DFT results

- NaSrAs(110) surface (F-43m, No. 216), 7.6 Å thick: HSE06 hybrid DFT ionisation energy 3.89 eV
- AlGeO3(10-10) surface (P-31m, No. 162), 16.8 Å thick: vdW-DF ionisation energy 6.72 eV
- Y2AuCuSi2(11-20) surface (P-6m2, No. 187), 4.2 Å thick: HSE06 hybrid DFT (remark: doubtful: this k-mesh is coarse for a metal) ionisation energy 4.15 eV
- Ca3SnSe4, slab cut parallel to the (110) plane, ≈12-Å-thick layer, film plane {100} in the underlying cubic frame, outermost Ca exchanged for Mg: r2SCAN meta-GGA ionisation energy 4.89 eV
- Te2As2Se (R-3m), sheet, 1 layer: r2SCAN+D3(BJ) ionisation energy 4.98 eV
- PbFAt, 2D form: r2SCAN meta-GGA ionisation energy 6.19 eV
- ScSeCl, sheet: MS-PBEl ionisation energy 6.15 eV
- Cd5S4Se(100) surface (I-4, No. 82), 9.3 Å thick: r2SCAN+rVV10 ionisation energy 6.01 eV
- CuIn2Se3Cl (Cm), (010) surface, 6.1 Å film: DFT-LDA ionisation energy 5.57 eV
- TiBr2, V substituting for Ti in a sheet, 25% V: DFT (PBEsol) (remark: doubtful: the cell's symmetry or starting geometry may have kept it from a lower structure) ionisation energy 4.06 eV
- LuCoO3 perovskite (Pnma), (100) surface, 5.4 Å film: DFT (PBEsol) ionisation energy 4.71 eV
- NaBH3(010) surface (P-1, No. 2), 12.7 Å thick: HSE06 hybrid DFT ionisation energy 5.49 eV